Computed values

ScZr12In3 intermetallic (P4/mmm) was studied in r2SCAN meta-GGA, where its ε″ (interband, 0.5 eV) equals 80, its ε″ (interband, 0.75 eV) equals 72, its ε″ (interband, 1 eV) equals 49, its ε″ (interband, 1.25 eV) equals 40, its ε″ (interband, 1.5 eV) equals 31 and its ε″ (interband, 2 eV) equals 21.